Relaxed structures from a DFT study of these cases:
- perovskite SrHfO3 with 2 Sn for Hf in 8 formula units; one quasi-random cell, stress-free
- perovskite SrSnO3; stress-free

They can include metastable forms, forms that only their symmetry keeps from distorting, and reference structures, such as a clean host or a free molecule. Many lattices were held, and may come from another functional. Learned potentials proposed many of the starting structures, and made any amorphous part.

A crystal, started in the perovskite structure (Hf3SnSr4O12), loosely relaxed in PBEsol with the lattice free:
{"group": "P-1", "cell": {"a": 8.115, "b": 8.131, "c": 8.14, "alpha": 89.62, "beta": 89.95, "gamma": 89.91}, "sites": [["Hf", "1a", 0, 0, 0], ["Hf", "1b", 0, 0, 0.5], ["Hf", "1d", 0.5, 0, 0], ["Hf", "1e", 0.5, 0.5, 0], ["Hf", "1f", 0.5, 0, 0.5], ["Hf", "1h", 0.5, 0.5, 0.5], ["O", "2i", 0.0377, 0.7492, 0.5323], ["O", "2i", 0.0385, 0.2504, 0.0323], ["O", "2i", 0.0396, 0.5356, 0.2497], ["O", "2i", 0.0408, 0.0304, 0.7499], ["O", "2i", 0.2493, 0.5283, 0.9578], ["O", "2i", 0.2493, 0.4562, 0.5259], ["O", "2i", 0.2499, 0.956, 0.0298], ["O", "2i", 0.2499, 0.0262, 0.453], ["O", "2i", 0.4595, 0.0356, 0.7499], ["O", "2i", 0.463, 0.2501, 0.0367], ["O", "2i", 0.4632, 0.7498, 0.5357], ["O", "2i", 0.466, 0.5363, 0.2499], ["Sn", "1c", 0, 0.5, 0], ["Sn", "1g", 0, 0.5, 0.5], ["Sr", "2i", 0.2474, 0.2628, 0.7681], ["Sr", "2i", 0.2487, 0.269, 0.2614], ["Sr", "2i", 0.2501, 0.7679, 0.7615], ["Sr", "2i", 0.2509, 0.7605, 0.2677]]}

A crystal, started in the perovskite structure (Hf3SnSr4O12), relaxed in PBEsol with the lattice free:
{"group": "P2_1/m", "cell": {"a": 8.13, "b": 8.124, "c": 8.132, "beta": 90.34}, "sites": [["Hf", "2b", 0.5, 0, 0], ["Hf", "2c", 0, 0, 0.5], ["Hf", "2d", 0.5, 0, 0.5], ["O", "2e", 0.0281, 0.75, 0.0463], ["O", "2e", 0.0466, 0.25, 0.5241], ["O", "2e", 0.4592, 0.75, 0.9691], ["O", "2e", 0.4708, 0.25, 0.4529], ["O", "4f", 0.0338, 0.5361, 0.7508], ["O", "4f", 0.2495, 0.0359, 0.0341], ["O", "4f", 0.2498, 0.5407, 0.4679], ["O", "4f", 0.4671, 0.0405, 0.75], ["Sn", "2a", 0, 0, 0], ["Sr", "2e", 0.2318, 0.25, 0.2593], ["Sr", "2e", 0.2366, 0.25, 0.7683], ["Sr", "2e", 0.2611, 0.75, 0.7331], ["Sr", "2e", 0.2682, 0.75, 0.2386]]}

A crystal, started in the perovskite structure (Hf3SnSr4O12), relaxed in r2SCAN+rVV10 with the lattice free:
{"group": "P2_1/m", "cell": {"a": 8.133, "b": 8.13, "c": 8.134, "beta": 90.17}, "sites": [["Hf", "2b", 0.5, 0, 0], ["Hf", "2c", 0, 0, 0.5], ["Hf", "2d", 0.5, 0, 0.5], ["O", "2e", 0.0269, 0.75, 0.0404], ["O", "2e", 0.0442, 0.25, 0.523], ["O", "2e", 0.4629, 0.75, 0.9686], ["O", "2e", 0.4708, 0.25, 0.455], ["O", "4f", 0.0318, 0.5329, 0.7512], ["O", "4f", 0.2489, 0.0328, 0.0322], ["O", "4f", 0.2498, 0.5393, 0.4695], ["O", "4f", 0.4687, 0.0393, 0.7501], ["Sn", "2a", 0, 0, 0], ["Sr", "2e", 0.2338, 0.25, 0.2573], ["Sr", "2e", 0.2377, 0.25, 0.7662], ["Sr", "2e", 0.2591, 0.75, 0.7358], ["Sr", "2e", 0.265, 0.75, 0.239]]}

A crystal, started in the perovskite structure (Hf3SnSr4O12), relaxed in LDA with the lattice free:
{"group": "P2_1/m", "cell": {"a": 8.06, "b": 8.051, "c": 8.063, "beta": 90.38}, "sites": [["Hf", "2b", 0.5, 0, 0], ["Hf", "2c", 0, 0, 0.5], ["Hf", "2d", 0.5, 0, 0.5], ["O", "2e", 0.0284, 0.75, 0.0467], ["O", "2e", 0.0491, 0.25, 0.524], ["O", "2e", 0.4578, 0.75, 0.9678], ["O", "2e", 0.4698, 0.25, 0.4506], ["O", "4f", 0.0349, 0.5365, 0.7509], ["O", "4f", 0.2493, 0.0366, 0.0353], ["O", "4f", 0.2498, 0.5427, 0.4668], ["O", "4f", 0.4659, 0.0423, 0.75], ["Sn", "2a", 0, 0, 0], ["Sr", "2e", 0.2305, 0.25, 0.2595], ["Sr", "2e", 0.2357, 0.25, 0.7695], ["Sr", "2e", 0.2617, 0.75, 0.7316], ["Sr", "2e", 0.2695, 0.75, 0.2373]]}
